Computed values

LDA predicts that AuGaSSe (Cm) (remark: doubtful) has a DOS within ~0.2 eV of E_F of 0.242 states/eV per atom. PBEsol gives PtNi3SiGe3 (No. 6) ((001) plane strained biaxially by -0.8%) a DOS within ~0.2 eV of E_F of 0.329 states/eV per atom, an E(ε) − E(0) of 1.532 meV atom⁻¹ and a mean in-plane stress σ_∥ (positive = tensile) of -2.062 GPa. AM05 predicts that CoPdGe (P4/nmm) (on the lattice of TiPdGe) has a DOS within ~0.2 eV of E_F of 1.103 states/eV per atom, a spin polarization near the Fermi level of -71.83 % and a maximum local spin moment of 0.752 Bohr magnetons. LDA gives hcp Os a DOS within ~0.2 eV of E_F of 0.569 states/eV per atom and a Fermi-surface average of v_F of 8.084 10⁵ m/s. PBEsol gives HfVSi4 (Amm2) (on the lattice of HfTiSi4) a DOS within ~0.2 eV of E_F of 0.617 states/eV per atom. SCAN gives B1 ZrN a DOS within ~0.2 eV of E_F of 0.322 states/eV per atom and a Fermi-surface average of v_F of 10.52 10⁵ m/s. PBEsol predicts that HgLu2O4 (I4/mmm) has a DOS within ~0.2 eV of E_F of 0.082 states/eV per atom. PBE predicts that ZrTiGe2 (R-3m) (-1.6% uniaxial strain along [0001]) has a DOS within ~0.2 eV of E_F of 0.257 states/eV per atom, an E(ε) − E(0) of 0.484 meV atom⁻¹ and a σ_uniaxial (tensile > 0) of -0.456 GPa. PBE gives orthorhombic NiGe (No. 62) (+1% [010] uniaxial strain) a DOS within ~0.2 eV of E_F of 0.303 states/eV per atom, an E(ε) − E(0) of 0.480 meV atom⁻¹ and a σ_uniaxial (tensile > 0) of 1.053 GPa. LDA (VWN) gives PbTi2SnSe6 (No. 123) (remark: doubtful) a DOS within ~0.2 eV of E_F of 0.496 states/eV per atom. rSCAN predicts that WC-type MoP ((0001) plane strained biaxially by -1.2%) has a DOS within ~0.2 eV of E_F of 0.357 states/eV per atom, a Fermi-surface average of v_F of 6.618 10⁵ m/s, an E(ε) − E(0) of 5.326 meV atom⁻¹ and a mean in-plane stress σ_∥ (positive = tensile) of -4.982 GPa. PBE gives CoPb3S4 (No. 65) (remark: not the ground state) a DOS within ~0.2 eV of E_F of 0.542 states/eV per atom, a spin polarization near the Fermi level of -73.42 % and a maximum local spin moment of 2.102 Bohr magnetons. PBE gives VSe2 (Pnnm) a DOS within ~0.2 eV of E_F of 0.428 states/eV per atom, a spin polarization near the Fermi level of 58.50 % and a maximum local spin moment of 1.280 Bohr magnetons. PBE gives MnFeGe4 (No. 97) a DOS within ~0.2 eV of E_F of 0.532 states/eV per atom, a spin polarization near the Fermi level of -23.84 % and a maximum local spin moment of 1.379 Bohr magnetons. PBEsol predicts that cubic WC ((110) plane strained biaxially by -1.5%) has a DOS within ~0.2 eV of E_F of 0.510 states/eV per atom, an E(ε) − E(0) of 9.530 meV atom⁻¹ and a mean in-plane stress σ_∥ (positive = tensile) of -10.53 GPa. PBE gives InBi (No. 129) a DOS within ~0.2 eV of E_F of 0.281 states/eV per atom.